Task: estimate the GGA-PBEsol result for AlB4N5 in I-4m2 (-0.75% biaxial strain in the (001) plane).
Answer: ΔE vs. the undeformed cell 1.714 meV atom⁻¹ and average in-plane stress (tensile positive) -5.550 GPa

Q: What does PET-MAD-S 1.6 (machine-learned potential) give for cubic BN in F$\bar{4}$3m (-1% strain applied along the [001] axis)?
A: The ΔE vs. the undeformed cell is 1.170 meV atom⁻¹ and the uniaxial tensile stress (negative in compression) is -6.439 GPa.

Task: estimate the PET-MAD-S 1.6 (machine-learned potential) result for triclinic Hg$_5$CdS$_2$Se$_4$ in P1 (+0.5% equibiaxial strain in (001)).
Answer: ΔE vs. the undeformed cell 0.406 meV atom⁻¹ and average in-plane stress (tensile positive) 0.397 GPa

Task: estimate the GFN1-xTB (tight binding) result for zinc-blende BP (ε$_{biax}$ = -3% in the (110) plane, all other strains zero).
Answer: ΔE vs. the undeformed cell 30.40 meV atom⁻¹ and average in-plane stress (tensile positive) -14.47 GPa